r²SCAN+rVV10 gives one Na atom on free-standing monolayer h-BN with a 21.8° tilt boundary of pentagons and heptagons, with B-B bonds (where it lands from above) a net atomic charge of Na from Bader analysis of 0.54 e, a Na magnetic moment (Hirshfeld) of 0.43 Bohr magnetons, a net spin moment of 1 Bohr magnetons, a shortest Na-N distance of 2.73 angstrom and a shortest Na-B distance of 2.80 angstrom.